Computed values

When Me3GeNMe2 at 330 °C is calculated with B3LYP-D3(BJ) saddle energies with OrbMol vibrations in transition-state theory, the log₁₀(selectivity for oxide) is 7.47. When GeH2Me(NMe2), 100 °C is calculated with B3LYP-D3(BJ) saddle energies with OrbMol vibrations in transition-state theory, the log₁₀(selectivity for oxide) is 10.9.